DFT results

According to r2SCAN, NbAl3 (I4/mmm, #139) (D022 structure, in compression along [001], other stresses relaxed) has an interatomic distance of the most elongated Nb-Al neighbor pair at 0% strain in compression of 2.710 Å, an interatomic distance of the most elongated Nb-Al neighbor pair at 0.8% strain in compression of 2.713 Å, an interatomic distance of the most elongated Nb-Al neighbor pair at 2% strain in compression of 2.718 Å, an interatomic distance of the most elongated Nb-Al neighbor pair at 4% strain in compression of 2.728 Å, an interatomic distance of the most elongated Nb-Al neighbor pair at 6% strain in compression of 2.739 Å and an interatomic distance of the most elongated Nb-Al neighbor pair at 8% strain in compression of 2.754 Å.